{"compound": "a-InGaZnO4 (low density, 5.24 g/cc)", "system": "O atom (bonded to 1 In and 2 Zn; 3.53 Å from the defect) at interstitial H (charge +1; as a hydroxyl; nearest metals Zn at 2.7 Å, Zn at 2.7 Å, Zn at 2.7 Å, Zn at 3.5 Å and In at 3.8 Å)", "method": "HSE06 on r²SCAN geometries", "remark": "such values missed their lab check; a learned potential made the glass", "quadrupole coupling C_Q of ¹⁷O [MHz]": 5.23}